At the LDA level, aluminum-site niobium (site 3 of 5) in tetragonal TiAl₃ (titanium trialuminide) (I4/mmm) (8.33% Nb substitution) shows a density of states within about 0.4 eV of the Fermi level of 0.442 states/eV per atom. According to r²SCAN, tantalum-site ruthenium (7-fold site) in orthorhombic Ta₃B₄ (Immm) (1 in every 15 substituted) has a lattice constant a of 3.117 Å, a lattice constant b of 3.270 Å, a lattice constant c of 14.06 Å, a mean distance from the doped site to its 7 nearest neighbours of 2.372 Å and a change in volume per atom of -0.671 %. At the SevenNet-l3i5 (machine-learned potential) level, LuTeH (P-6m2) (remark: without LO-TO splitting) shows a highest zone-center phonon frequency of 1206 cm-1. At the PBEsol level, aluminum-site cadmium (12-fold site) in orthorhombic Al₂CuIr (Cmme) (1 in every 24 substituted) (remark: doubtful) shows a substitution energy of 1.48 eV.